Simulation summary

Ni<sub>3</sub>PtY<sub>4</sub> (I4/mmm); PBEsol; lowest optical phonon at the zone centre (negative if imaginary) 45.46 cm⁻¹
Ga<sub>8</sub>Se<sub>5</sub>S<sub>3</sub> (P3m1); MACE-MPA-0+D3(BJ) (machine-learned potential); lowest optical phonon at the zone centre (negative if imaginary) 14.53 cm⁻¹
Ga<sub>3</sub>Al<sub>5</sub>Rh<sub>8</sub> (R3); PET-OMAD-S+D3(BJ) (machine-learned potential); lowest optical phonon at the zone centre (negative if imaginary) 111.8 cm⁻¹
YCaNa<sub>3</sub>S<sub>4</sub> (P-43m); PET-OMat-S (machine-learned potential); lowest optical phonon at the zone centre (negative if imaginary) 81.06 cm⁻¹
RuBaPF (P4/nmm); PBEsol; lowest optical phonon at the zone centre (negative if imaginary) 68.57 cm⁻¹
Ti3Pd4Si4 (Immm); MACE-MPA-0 (machine-learned potential); lowest optical phonon at the zone centre (negative if imaginary) 79.37 cm⁻¹
Ba3ZnP2O (P4/mmm); MACE-MPA-0 (machine-learned potential); lowest optical phonon at the zone centre (negative if imaginary) -128.2 cm⁻¹
Cr6GaP (Pm-3); PBEsol; lowest optical phonon at the zone centre (negative if imaginary) 184.6 cm⁻¹
HfAuB4 (P6/mmm); PBEsol; lowest optical phonon at the zone centre (negative if imaginary) -94.21 cm⁻¹
ZnAu<sub>2</sub>SiS<sub>4</sub> (I-4); r²SCAN; lowest optical phonon at the zone centre (negative if imaginary) -37.08 cm⁻¹
PdPt<sub>2</sub>Co<sub>8</sub>Mn (Amm2); MACE-MPA-0 (machine-learned potential); lowest optical phonon at the zone centre (negative if imaginary) 79.11 cm⁻¹
Lu (P63/mmc), -0.75% uniaxial strain along [11-20]; HSE06; lowest optical phonon at the zone centre (negative if imaginary) 64.01 cm⁻¹